DFT results

compound & symmetry & functional & modulus of elasticity in shear [GPa] & Young's modulus [GPa] \\
\hline
ScZnSi & Pnma & r²SCAN & 65 & 162 \\
β-niobium subnitride & - & r²SCAN & 134.5 & 346 \\
Zn2Al & P-3m1 & r²SCAN & 34 & 91 \\
monoclinic ordered Hf0.75Zr0.25O2 & Pm & r²SCAN & 103 & 272 \\